Simulation summary

1. fcc Au Σ7 (321)[-111] symmetric tilt GB with Pb substituted for Au, 0 K tensile test normal to the GB at fixed cross section, one Pb solute per 0.32 nm² of GB, bicrystal model with 44 sites, 5.1 Å smallest width and 12 Å GB spacing, elongation relative to the clean bicrystal, tension positive: RPBE (remark: not fully relaxed) normal stress σn (ε = 15%) 3.5 GPa, normal stress σn (ε = 18%) 3.6 GPa
2. TiN(111) with a complete NH monolayer at the would-be N positions, C atom (in C9H21O3Ti; bonded to H, O and 2 C; one of 3 alike) of the adsorbed product of the step N-H* + Ti(OiPr)4 → N-Ti(OiPr)3* + iPrOH, surface coverage 1.08 nm⁻²: PBEsol ΔSCF on r2SCAN+rVV10 geometries (remark: its lab check passed, but had no case like this; an idealized termination; the product may have lower forms; the hole is probably overscreened in this small cell) C 1s BE (vs. EF, one-point calibration to experiment) 287.78 eV
3. ordered GeSe0.75S0.25 [P-1, no. 2], substitutional sodium on the germanium site (NaGe), chemically ordered alloy, 2i lattice site, coordination shell of 1 S and 2 Se with mean radius 2.53 Å: r2SCAN+rVV10 Q_Bader(Na), q = -1 0.86 e
4. Ir self-diffusion along the coincidence interface of Ir(111) with β-Si3N4(0001), coincidence-site match of 25:3 surface cells, θ = 30°, Si3N4 strain 3.2%, 3.2%: PBEsol (remark: the same calculation in r2SCAN missed its lab check; an idealized interface) Ir vacancy migration energy along [-101] 2.78 eV, Ir vacancy migration energy along [1-21] 2.78 eV, Em^SIA along [-101] for Ir 4.19 eV, Em^SIA along [1-21] for Ir 4.19 eV
5. bare (0001) β-Si3N4, C atom (in C6H18N3Si; bonded to 3 H and N; C-N 1.49 Å) of reacted SiH(NMe2)3 (split into C6H18N3Si (on N and Si) and H (on N)), surface coverage 0.67 nm⁻²: r2SCAN ΔSCF on r2SCAN+rVV10 geometries (remark: its lab check passed, but had no case like this; the surface is metastable, as it has a lower form; other products may be lower) C 1s binding energy (referenced to the vacuum level of the adsorbate-free surface, calibrated to one measured line) 290.52 eV
6. excess carbon atom in a-Ta4N, one cell, most favorable site, Ta–2.12/2.14/2.31/2.32/2.32/2.52 Å, ZPE neglected: r2SCAN (remark: not checked against measurements; a learned potential made the glass) E_sol per atom at the most stable site, diamond reference -1.70 eV
7. adsorbed Ru(acac)2(CO)2 → adsorbed Ru(acac)(CO)2 + adsorbed acac on Ru(10-15) pre-covered by Si at 5.9 nm⁻², 1.69 nm² cell, acac: acetylacetonate: harmonic transition-state theory on RPBE//rev-vdW-DF2 (remark: DFT didn't follow the whole path; may be too fast, as any rise to the separated fragments isn't counted; the reactant is unbound in this method, so this means little) decadic logarithm of the forward rate coefficient in s⁻¹ at 200 °C 6.4, decadic logarithm of the forward rate coefficient in s⁻¹ at 300 °C 7.6, decadic logarithm of the forward rate coefficient in s⁻¹ at 400 °C 8.4
8. wurtzite AlN [P63mc], Ca on Al's site next to Si on Al's site, charge 0, C1 symmetry, local vibrational mode: the only one, mainly a stretch of N-Si: RPBE at r2SCAN's lattice (remark: may lie within the host's longitudinal optical band) harmonic frequency 913 cm^-1
9. Mn-decorated Σ3(112)/[1-10] STGB in fcc-Cu, replacing Cu, 6.39 solute atoms per nm²: LDA magnetic moment of the Mn solute 3.20 μB
10. a CuInP2S6-type monolayer of AgLaP2Se6, lowest form kept from a search in a 1×2 cell, on the polar form's lattice, space group P1: r2SCAN+rVV10 (remark: not checked against measurements; only roughly relaxed, and may have returned to the polar or another known form) ΔE relative to the polar state -71 meV per 10-atom cell, size of the electrostatic potential jump across it 0.14 V, thickness t between the top and bottom planes of atoms 4.17 Å
11. hydroxylated monoclinic HfO2(-111) surface (2.3 terminal OH/nm², 2.3 bridging OH/nm²), F atom (bonded to S; 2.4 Å above the adsorbate-free surface's top heavy atom; one of 2 alike) of intact adsorbed SF4, surface coverage 0.76 nm⁻²: HSE06 ΔSCF on r2SCAN+rVV10 geometries (remark: not checked against measurements; partly dissociated, with a bond stretched by over 18%; at best metastable, as a reacted form is lower) F 1s binding energy shift with respect to the mean F bonded to S in the free SF4 molecule (2 atoms) -0.92 eV
12. amorphous In-Ga-Zn-O (In:Ga:Zn = 1:4:1), Ga atom (bonded to 4 O at 1.81 to 1.90 Å) (the highest in coupling of 3 such), sample 6, generated by quenching, no defect introduced: r2SCAN with semicore states (remark: such values missed their lab check; a learned potential made the glass) nuclear quadrupole coupling constant C_Q of ⁷¹Ga 16.7 MHz